HSE run on single Si vacancy in the near-interface region of HfO2 on (001)-oriented Si, 1.6 Å into the Si from interface 2, the lower (001) face of Si against HfO2, at a site bonded to 4 Si (remark: one site in one model; the defect moves or rebonds away from this site) finished: spin-only total magnetic moment of the supercell, charge state +1 = 1 μ_B, d(Si–Si), shortest across the vacancy in the +1 charge state = 2.43 Å, Hirshfeld spin on the main spin-bearing atom, Si, q = +1 = 0.49 μ_B